compound	symmetry	theory	energy of formation [eV/atom]
AgPH2	P3121, trigonal	r²SCAN	0.04
Eu4Hf13N21	P3, trigonal	r²SCAN	-1.69
MoBe3	P63/mmc, hexagonal	r²SCAN	-0.08
Ba3Bi2Zn2Sc2O5	I4/mmm, tetragonal	r²SCAN	-2.39
scandium sesquitelluride (Sc2Te3)	P-31c, trigonal	r²SCAN	-1.44
Cd4O(PO4)2	P21/c, monoclinic	r²SCAN	-1.91
KGd3O2NI3	Fmmm, orthorhombic	r2SCAN+rVV10	-2.46
BaTa10S4	P4/mmm, tetragonal	r²SCAN	-0.67